In2TiTa2S6 in C2/m, no. 12 by DFT-HSE06 => theoretical band gap with SOC 0.00 eV
Co2PdPt3 in P4/mmm, no. 123 by DFT-r2SCAN => theoretical band gap with SOC 0.00 eV
SrAg2SiTe4 in I222, no. 23 by DFT-HSE06 => theoretical band gap with SOC 0.14 eV
Ta3V8Al in R3m, no. 160 by DFT-r2SCAN => theoretical band gap with SOC 0.00 eV
Rb2InBiH in P21/m by DFT-HSE06 => theoretical band gap with SOC 0.00 eV
Y3AuIn3 in C2/m by DFT-r2SCAN => theoretical band gap with SOC 0.00 eV
Y3Rh2IrSn3 in P-62m by DFT-r2SCAN => theoretical band gap with SOC 0.00 eV
Sc4AgAuGa2 in R-3m, no. 166 by DFT-r2SCAN => theoretical band gap with SOC 0.00 eV
LaYAu2Bi4 in P4mm by r2SCAN+rVV10 => theoretical band gap with SOC 0.00 eV
HgBiAs in Cmcm, no. 63 by r2SCAN+rVV10 => theoretical band gap with SOC 0.00 eV
Sn2BiAs in R-3m, no. 166 by DFT-HSE06 => theoretical band gap with SOC 0.00 eV
MoPdPt in Pmmn, no. 59 by DFT-r2SCAN => theoretical band gap with SOC 0.00 eV
Li4Au2PbGe in P-4m2 by DFT-r2SCAN => theoretical band gap with SOC 0.00 eV
TiW2Cr in F-43m by DFT-r2SCAN => theoretical band gap with SOC 0.00 eV
RuRh2Pt in C2/m, no. 12 by DFT-r2SCAN => theoretical band gap with SOC 0.00 eV
TiTaNbMo in Imm2, no. 44 by DFT-r2SCAN => theoretical band gap with SOC 0.00 eV
Ta3Pd2Pt2 in Cmmm, no. 65 by DFT-r2SCAN => theoretical band gap with SOC 0.00 eV
YMg5Pt2 in Immm, no. 71 by DFT-r2SCAN => theoretical band gap with SOC 0.00 eV
YNi3AuB in P6/mmm, no. 191 by DFT-r2SCAN => theoretical band gap with SOC 0.00 eV
CoSn4 in P4/mmm, no. 123 by DFT-r2SCAN => theoretical band gap with SOC 0.00 eV
La4IrCu in P21/m, no. 11 by DFT-r2SCAN => theoretical band gap with SOC 0.00 eV
BaCu4SnP2 in P4/mmm, no. 123 by DFT-r2SCAN => theoretical band gap with SOC 0.00 eV
ScMgPtAu in F-43m by DFT-r2SCAN => theoretical band gap with SOC 0.00 eV
MnPd12Au5 in C2/m, no. 12 by DFT-r2SCAN => theoretical band gap with SOC 0.00 eV